## glassy InGaZnO₄, In atom (bonded to 6 O; 2.75 Å from the defect) at interstitial H (charge -1; as a hydroxyl; nearest metals Zn at 2.5 Å, Ga at 2.7 Å, Zn at 2.7 Å, In at 2.8 Å and Zn at 2.8 Å)
HSE06 on r2SCAN geometries results
remark: such values missed their lab check, which had only other elements; a learned potential made the glass; metals trap two of the electrons, and in HSE06 such forms are almost never as stable as charge +1; includes a lasting rearrangement of the glass
quadrupole coupling C_Q of ¹¹⁵In: -293 MHz

## In-Ga-Zn oxide (amorphous, 10:1:1 metal atomic ratio), In atom (bonded to 5 O and 1 H; to 5 O without the defect; 2.12 Å from the defect) at interstitial H (charge -1; as H on metal; nearest metals In at 1.8 Å, In at 2.1 Å, In at 2.8 Å, In at 2.8 Å and In at 2.8 Å)
LAK on r2SCAN geometries results
remark: such values missed their lab check, which had only other elements; a learned potential made the glass; usually not the lowest form at this charge; the sign means little, as η is near 1
quadrupole coupling C_Q of ¹¹⁵In: -175 MHz

## indium gallium oxide (amorphous, 3 In per 1 Ga), In atom (bonded to 4 O at 1.98 to 2.12 Å), undefected host, quenched structure no. 2
LAK on r2SCAN geometries results
remark: such values missed their lab check, which had only other elements; a learned potential made the glass
quadrupole coupling C_Q of ¹¹⁵In: -328 MHz

## amorphous In-Ga-Zn oxide (In:Ga:Zn = 4:1:1), In atom (bonded to 6 O; 3.99 Å from the defect) at an O vacancy holding one H (charge +1; as H on metal; the missing O was bonded to 3 In and 1 Zn; nearest metals In at 2.0 Å, In at 2.2 Å, Zn at 2.3 Å, In at 2.4 Å and Zn at 3.2 Å)
r2SCAN meta-GGA results
remark: such values missed their lab check, which had only other elements; a learned potential made the glass
quadrupole coupling C_Q of ¹¹⁵In: 208 MHz
field-gradient asymmetry η: 0.82